DFT results

compound & space group & case & method & remark & smallest nickel–silicon separation at maximum stress between atoms that were neighbours at zero strain [angstrom] & length of the longest original Ni–Si bond at the stress maximum [angstrom] & shortest Ni–Ni bond length at peak stress among bonds present in the unstrained crystal [angstrom] & largest separation of initially neighboring nickel atoms at the highest stress reached [angstrom] & shortest Si–Si bond length at peak stress among bonds present in the unstrained crystal [angstrom] & largest separation of initially neighboring silicon atoms at the highest stress reached [angstrom] \\
\hline
nickel monosilicide & #62 & MnP-type, b < a < c, uniaxial tension along [110], all other stress components relaxed & DFT-r2SCAN & the structure may change to another form before the highest stress & 2.28 & 2.81 & 2.54 & 3.01 & 2.61 & 2.79 \\